Calculated properties

- gas-phase ion-pair formation e⁻ + InH2(NMe3) → InH(NMe3)⁺ + H⁻ + e⁻: CCSD(T)//ωB97X-D3(BJ) (remark: not checked against measurements) thermochemical threshold at 0 K 7.65 eV
- process OsO(g) + e⁻ → Os(g) + O⁺(g) + 2e⁻: PBE0-D3(BJ)//ωB97X-D3(BJ) (remark: not checked against measurements; a ground state's spin is unsure; lacks the spin-orbit correction) thermochemical threshold at 0 K 18.84 eV
- the gas-phase dissociative ionization e⁻ + NbOCl → NbCl⁺ + O + 2 e⁻: ωB97M-V//ωB97X-D3(BJ) (remark: not checked against measurements) thermochemical threshold at 0 K 14.58 eV
- SiI⁺ formation from gas-phase SiOI (e⁻ + SiOI → SiI⁺ + O + 2e⁻): ωB97M-V//ωB97X-D3(BJ) (remark: not checked against measurements) thermochemical threshold at 0 K 12.70 eV